DFT results

Calculations on V2GaSi in P63/mmc with DFT (r2SCAN) yield a heat of formation of -0.01 eV atom⁻¹.
Calculations on h-WO3 in P6/mmm (-1% (11-20) biaxial strain) with MS-PBEl (remark: doubtful) yield a directional harmonic mean hole mass ⟨1/mh*⟩⁻¹ of 1.825 m_0.
With HSE06+D3, we obtain for CS2 in Pbcn (pressure: 0.5 GPa) a computed electronic band gap of 3.80 eV.
With PBEsol+SOC, we obtain for TaCrIr6 in P4/mmm an electronic density of states near the Fermi level (within about 0.2 eV) of 0.672 states/eV per atom, a largest atomic spin magnetic moment of 1.580 Bohr magnetons and a largest magnitude of the atomic orbital moment μL of 0.026 Bohr magnetons.